Q: What does LDA give for Ag3Pt [I4/mmm]?
A: The density of electronic states g(E) within roughly 0.2 eV on either side of the Fermi level is 0.295 states/eV per atom and the average band velocity magnitude at E_F is 9.075 10⁵ m/s.

Q: What does r²SCAN give for Rb₂PdAsP [P2₁/m, No. 11] (-1.2% biaxial strain in the (001) plane)?
A: The E_strain is 0.791 meV/atom and the average in-plane stress (σ_xx + σ_yy)/2 (tensile > 0) is -0.363 GPa.

Q: What does r²SCAN give for K₂HfCl₂I₄ [C2/m, No. 12]?
A: The calculated bandgap is 2.51 eV.

Q: What does GGA-PBEsol give for In₃GaN₃Sb [Pmm2, No. 25]?
A: The bulk modulus K is 94 GPa.

Task: estimate the MACE-MPA-0 (machine-learned potential) result for Rh₃PtAl₄ [Pmmm, No. 47] (at 6 GPa) (remark: without LO-TO splitting).
Answer: maximum zone-center phonon frequency (no LO-TO splitting) 335 cm⁻¹

Q: What does TASK give for Cs2Li2ZrSe4 [C222]?
A: The harmonic average of the effective mass of holes over crystal directions is 1.262 m₀.

Task: estimate the GGA-PBEsol result for Cs₂SiS₃ [C2/m, No. 12] (-2.25% uniaxial strain along [010]) (remark: without LO-TO splitting).
Answer: maximum zone-center phonon frequency (no LO-TO splitting) 574 cm⁻¹

Q: What does r²SCAN give for B7N4P3 [I-4m2]?
A: The volume is 8.1 Å^3/atom.